Formula  Symmetry  Case  Theory  Computed band gap Eg [eV]
hafnium zirconium sulfide HfZrS4  P2/m  biaxially strained by +2% in the (100) plane  PBEsol  0.7
Cd4STe3  Pmm2  -  PBEsol  0.4
GeSi9  I-4  -  GLLB-SC  1.1
yttrium scandium aluminum nitride YScAlN3  P3m1  constrained to the YScGaN3 lattice  GW (G₀W₀@LDA)  1.3